First-principles data

compound; case; theory; remark; harmonic wavenumber [cm-1]
alpha-cristobalite SiO2 (101) surface carrying 4.9 × 10¹⁴ single silanols/cm²; band of the bend of OH bonded to Si (one mode per cell) at the reacting site before the step Mg-O-H* + Hf(NMe2)4 → Mg-O-Hf(NMe2)3* + HNMe2 (earlier: MgCp2 binds at O-H and loses Cp as CpH, then H2O replaces the grafted group's Cp with OH, releasing CpH), slab model with a cell area of 1.6 nm²; r²SCAN+rVV10; "such values missed their lab check in r2SCAN+rVV10; other bonds also changed, which the equation doesn't show"; 1049